r2SCAN predicts that B7P2As3Sb2 (space group R3m) (remark: without LO-TO splitting) has a top optical phonon of 764 cm⁻¹.
r2SCAN gives MgZn3STe3 (space group R3m) (in the unit cell of CdZn3STe3) a mean distance to the nearest neighbour of 2.520 Å and a mean distance from the Mg site to its 4 nearest neighbours of 2.696 Å.